DFT results

When the reaction O-H* + BCl3 → O-BCl2* + HCl (first ligand exchange) on Si(100)-(2×1), with one OH and one H on each dimer, and every OH on the same side of the row (1.18 nm² cell) is calculated with r2SCAN+rVV10 (remark: its k-points omit Γ, so the gap may be too wide), the computed band gap of the thin slab before the reaction step (surface states included) is 1.55 eV, the computed E_LUMO − E_HOMO of the thin slab in the TS configuration (surface states counted) is 1.55 eV and the computed band gap of the thin slab after the reaction step (surface states included, any gas-phase product removed) is 1.56 eV. We ran HSE06-D3(BJ)//r2SCAN+rVV10 on the etch step (*O)2SiCl2 + HF(g) → (*O)SiCl2F + *OH (HF breaking the Si-O back bond) on α-quartz SiO2(0001) with 9.7 geminal silanols per nm² (1.44 nm² cell) and found that its computed initial thin-slab band gap including surface states is 7.43 eV, its E_HOMO − E_vac of the slab before reaction is -9.07 eV, its E_LUMO (slab, before reaction, vs. vacuum) is -1.65 eV, its computed thin-slab energy gap at the reaction saddle point, taking surface states into account is 7.16 eV and its computed thin-slab band gap including surface states with the products adsorbed is 7.24 eV.